When orthorhombic InGaAsBi in Pmm2 is calculated with PBE (remark: doubtful), the density of states within about 0.2 eV of the Fermi level is 0.098 states/eV per atom. When Au2SiP2 in Cmcm is calculated with LDA, the density of states within about 0.2 eV of the Fermi level is 0.308 states/eV per atom. When TaTiC2 in P4/mmm is calculated with optB88-vdW, the density of states within about 0.2 eV of the Fermi level is 0.303 states/eV per atom, the mean Fermi velocity is 6.763 10⁵ m/s, the shear modulus (Hill average) is 214.0 GPa, the Young's modulus (Hill average) is 515.9 GPa, the elastic constant C11 is 567.5 GPa and the elastic constant C12 is 181.2 GPa. When tetragonal LaPdRuSn2 in I-4m2 (+1.6% uniaxial strain along [001]) is calculated with PBEsol, the density of states within about 0.2 eV of the Fermi level is 0.592 states/eV per atom, the energy relative to the unstrained cell is 1.459 meV/atom and the uniaxial stress, positive in tension is 1.444 GPa. We ran LDA on tetragonal In4GaPAs4 in I4mm and found that its density of states within about 0.2 eV of the Fermi level is 0.521 states/eV per atom. When tetragonal InH2F in P4/mmm (-1.5% uniaxial strain along [001]) is calculated with LDA, the density of states within about 0.2 eV of the Fermi level is 0.069 states/eV per atom, the energy relative to the unstrained cell is 2.731 meV/atom and the uniaxial stress, positive in tension is -4.019 GPa. When rhombohedral Ni6HgSn in R-3m is calculated with PBE (remark: doubtful), the density of states within about 0.2 eV of the Fermi level is 0.848 states/eV per atom. When WMoN2 in P-3m1 (-2% biaxial strain in the (0001) plane) is calculated with PBEsol (remark: doubtful: the k-mesh, or the interpolation on it, may be too coarse), the density of states within about 0.2 eV of the Fermi level is 0.459 states/eV per atom. When tetragonal InGaN2 in P4/mmm (at 10 GPa) is calculated with PBE (remark: doubtful), the density of states within about 0.2 eV of the Fermi level is 0.080 states/eV per atom. When rhombohedral InAlNSb in R3m is calculated with r2SCAN, the density of states within about 0.2 eV of the Fermi level is 0.214 states/eV per atom. We ran PBEsol on h-TiAl2 and found that its density of states within about 0.2 eV of the Fermi level is 0.427 states/eV per atom. When cubic Sc2PtPd in Fm-3m is calculated with LDA, the density of states within about 0.2 eV of the Fermi level is 0.678 states/eV per atom and the mean Fermi velocity is 5.643 10⁵ m/s. We ran PBE on a 2D slab of Ti2S3Se (remark: doubtful) and found that its density of states within about 0.2 eV of the Fermi level is 0.158 states/eV per atom. We ran revPBE on orthorhombic B3N2Sb in Imm2 (on the lattice of B3N2As) and found that its density of states within about 0.2 eV of the Fermi level is 0.115 states/eV per atom. When CuBi2 in I4/mmm is calculated with LDA, the density of states within about 0.2 eV of the Fermi level is 0.540 states/eV per atom and the mean Fermi velocity is 8.639 10⁵ m/s. When trigonal AuBiS2 in P3m1 (on the lattice of AuBiSe2) is calculated with revPBE+D3(BJ), the density of states within about 0.2 eV of the Fermi level is 0.273 states/eV per atom and the mean Fermi velocity is 5.077 10⁵ m/s.